DFT results

amorphous InGaZnO4, O atom (bonded to 3 In and 1 Ga; 2.75 Å from the defect) at an O vacancy holding one H (charge -1; as H on metal; the missing O was bonded to 3 In and 1 Ga; nearest metals In at 2.1 Å, In at 2.3 Å, Ga at 2.4 Å, In at 2.6 Å and Ga at 3.7 Å) / HSE06 on r2SCAN geometries (remark: such values missed their lab check; a learned potential made the glass; metals trap two of the electrons, and in HSE06 such forms are almost never as stable as charge +1) / ¹⁷O quadrupole coupling constant (C_Q) -2.67 MHz